When the etch step (*NH)Si(CH3)3 + HF(g) + H2O(g) → *NH2 + H2O(g) + SiF(CH3)3(g) (HF breaking the last Si-N back bond, with H2O as the proton's relay) on (101)-oriented α-cristobalite SiO2 with 4.9 single surface silanol groups per square nanometer (1.63 nm² surface cell) is calculated with RPBE//r2SCAN+rVV10 (remark: not checked against measurements; a better way to the gas may need less), the total desorption energy of the two gaseous products is 0.17 eV.